Calculated properties

Ge₂ZrHfO₆ (Pmm2, no. 25) / r²SCAN / V/N: 14 A^3/atom
Sr₂NaO₆Br (Fm3̄m, no. 225) / MACE-MPA-0 (machine-learned potential) / Hill-averaged shear modulus GH: 50.65 GPa / VRH Young's modulus: 128.5 GPa / second-order elastic constant C11: 179.4 GPa / second-order elastic constant C12: 48.99 GPa / second-order elastic constant C44: 42.75 GPa / Poisson's ratio (Hill): 0.268